DFT results

## cubic BN (F-43m) with Sn at 6.25% of the B positions and a dopant density of 5.3 × 10²¹ /cm³, periodic neutral impurities, r2SCAN lattice of the undoped host, spin-orbit coupling neglected
HSE06 on r2SCAN geometries results
remark: not checked against measurements
rigid-band EF − E_CBM of the pure host at equal electron concentration: 1.160 eV
DOS at the Fermi level in the rigid-band approximation (undoped host, same electron density): 7.8e+21 per eV per cm³

## R3m InGaZnO4 with 11.1% of the Zn atoms replaced by Lu (1.4×10²¹ cm⁻³), layered Ga/Zn ordering, periodically repeated neutral impurities, r2SCAN lattice of the pure host crystal, spin-orbit coupling not included
HSE06 on r2SCAN geometries results
remark: not checked against measurements
Fermi energy measured from the bottom of the conduction band: 1.354 eV

## cubic SiC (3C, F-43m) with 3.12% of the silicon atoms replaced by selenium (1.5×10²¹ cm⁻³), without spin-orbit coupling, r2SCAN cell size and shape kept as before doping, periodically spaced neutral dopants, local point group -43m
LAK on r2SCAN geometries results
remark: not checked against measurements; another form is close in energy, and other methods may prefer it
Fermi energy above the conduction band edge for jellium doping of the pure host to the same electron density: 0.952 eV

## orthorhombic Pmc2₁ MgZnO2 with Sb at 1.3×10²¹ cm⁻³ on 6.25% of Zn sites, ordered alloy, periodic neutral dopants, undoped r2SCAN lattice, site symmetry m, no SOC
r2SCAN meta-GGA results
remark: not checked against measurements; another form is close in energy, and other methods may prefer it
rigid-band EF − E_CBM of the pure host at equal electron concentration: 1.096 eV
DOS at the Fermi level in the rigid-band approximation (undoped host, same electron density): 2.3e+21 per eV per cm³

## Ge-doped α-Ga2O3 (R-3c) with 6.25% of the Ga sites substituted (2.6×10²¹ cm⁻³), periodic neutral impurities, r2SCAN lattice of the undoped host, spin-orbit coupling neglected
r2SCAN meta-GGA results
remark: not checked against measurements
Fermi energy measured from the bottom of the conduction band: 1.743 eV

## GaSb (F-43m) with Se on 6.25% of the Sb sites (1.1×10²¹ cm⁻³), periodic array of neutral dopants, at the undoped r2SCAN+rVV10 lattice, no spin-orbit coupling
TASK on r2SCAN geometries results
remark: not checked against measurements
rigid-band EF − E_CBM of the pure host at equal electron concentration: 0.700 eV
DOS at the Fermi level in the rigid-band approximation (undoped host, same electron density): 5.5e+21 per eV per cm³

## Si-doped GaAlAs2 (P-4m2, 1.4×10²¹ cm⁻³, 12.5% of Ga sites substituted), periodically doped ordered alloy, neutral impurities, r2SCAN cell parameters from before doping, excluding SOC
r2SCAN meta-GGA results
remark: not checked against measurements
rigid-band EF − E_CBM of the pure host at equal electron concentration: 0.552 eV
DOS at the Fermi level in the rigid-band approximation (undoped host, same electron density): 7.2e+21 per eV per cm³

## wurtzite CdS (P63mc) with Ga on 6.25% of the Cd sites (1.2×10²¹ cm⁻³), periodic array of neutral dopants, at the undoped r2SCAN+rVV10 lattice, no spin-orbit coupling
HSE06 on r2SCAN geometries results
remark: not checked against measurements
Fermi energy above the conduction band edge for jellium doping of the pure host to the same electron density: 1.424 eV

## Cl-doped ZnSe (F-43m, 6.9×10²⁰ cm⁻³, 3.12% of Se sites substituted), periodic neutral impurities, r2SCAN lattice of the undoped host, spin-orbit coupling neglected
HSE06 on r2SCAN geometries results
remark: not checked against measurements; the sampled k-points may miss some valleys
Fermi energy measured from the bottom of the conduction band: 1.175 eV

## R3m InGaZnO4 with 11.1% of the Zn atoms replaced by Ge (1.4×10²¹ cm⁻³), ordered uncharged dopants of point symmetry m, crystal with separate gallium and zinc layers, r2SCAN-optimized lattice of the undoped material, spin-orbit effects ignored
r2SCAN meta-GGA results
remark: not checked against measurements
rigid-band EF − E_CBM of the pure host at equal electron concentration: 1.875 eV
DOS at the Fermi level in the rigid-band approximation (undoped host, same electron density): 3.1e+21 per eV per cm³

## InN (P63mc) with O on 6.25% of the N sites (2.0×10²¹ cm⁻³), periodic array of neutral dopants, at the undoped r2SCAN lattice, no spin-orbit coupling
TASK on r2SCAN geometries results
remark: not checked against measurements
Fermi energy above the conduction band edge for jellium doping of the pure host to the same electron density: 2.095 eV

## BP (F-43m) with a substitutional silicon concentration of 1.3×10²¹ cm⁻³ (3.12% of the boron sublattice), periodic neutral impurities, r2SCAN lattice of the undoped host, spin-orbit coupling neglected
HSE06 on r2SCAN geometries results
remark: not checked against measurements
Fermi energy measured from the bottom of the conduction band: 0.303 eV

## cubic BN (F-43m) with S at 3.12% of the N positions and a dopant density of 2.7 × 10²¹ /cm³, periodic neutral impurities, r2SCAN lattice of the undoped host, spin-orbit coupling neglected
HSE06 on r2SCAN geometries results
remark: not checked against measurements
Fermi energy measured from the bottom of the conduction band: 0.755 eV

## α-Ga2O3 (R-3c) with Sn on 1.56% of the Ga sites (6.5×10²⁰ cm⁻³), periodic array of neutral dopants, at the undoped r2SCAN lattice, no spin-orbit coupling
LAK on r2SCAN geometries results
remark: not checked against measurements
Fermi energy above the conduction band edge for jellium doping of the pure host to the same electron density: 0.865 eV

## rutile GeO2 (P42/mnm) with Cl/(Cl+O) = 2.08% (1.5×10²¹ cm⁻³), periodic neutral impurities, r2SCAN lattice of the undoped host, spin-orbit coupling neglected
r2SCAN meta-GGA results
remark: not checked against measurements
Fermi energy measured from the bottom of the conduction band: 1.255 eV

## Zn2SnO4 (P4122) with substitutional Al_Zn on 3.12% of Zn sites, 7.7×10²⁰ /cm³, periodic supercell, dopant charge state q = 0, site next to 6 O, undoped r2SCAN cell parameters, SOC not included
TASK on r2SCAN geometries results
remark: not checked against measurements
Fermi energy measured from the bottom of the conduction band: 0.882 eV